DFT results

With r²SCAN on HSE06 geometries, we obtain for the zinc vacancy in B4 zinc(II) oxide (charge 0, spin 1, about Cs symmetry, nucleus: O with 3 Zn at 1.89 to 1.90 Å, 3.51 Å from the atom with the most spin) a ¹⁷O quadrupolar coupling constant C$_Q$ of 1.88 MHz and a local spin population from Voronoi analysis of 0.121 electrons. With r²SCAN on HSE06 geometries, we obtain for C on O's site next to interstitial H in α-Al2O3 [R-3c] (charge 0, spin 1/2, about C1 symmetry, nucleus: O with 4 Al at 1.86 to 1.99 Å, 2.81 Å from the atom with the most spin) a ¹⁷O quadrupolar coupling constant C$_Q$ of 2.26 MHz and a local spin population from Voronoi analysis of 0.036 electrons. With HSE06, we obtain for Si on Hf's site next to interstitial N in monoclinic HfO2 [P21/c] (charge 0, spin 1/2, about C1 symmetry, nucleus: O with 1 N at 1.33 Å and 2 Hf at 2.14 to 2.15 Å, 1.33 Å from the atom with the most spin) (remark: this charge is never the stable one; the sign means little, as η is near 1) a ¹⁷O quadrupolar coupling constant C$_Q$ of -10.9 MHz and an EFG asymmetry (V$_{xx}$ − V$_{yy}$)/V$_{zz}$ of 0.92. With r²SCAN on HSE06 geometries, we obtain for a fluorine substitutional on oxygen complexed with fluorine in an interstitial position in monoclinic InGaZnO$_4$ (IGZO) [P2/m] (Ga and Zn ordered in rows, charge +2, spin 1, on the O site with 2 Ga and 2 Zn at a mean 1.99 Å, about C1 symmetry, nucleus: O with 1 Ga at 1.94 Å and 2 Zn at 2.05 Å, with the most spin) (remark: the defect's images may have set the spin's place) a ¹⁷O quadrupolar coupling constant C$_Q$ of -8.79 MHz and a local spin population from Voronoi analysis of 0.619 electrons.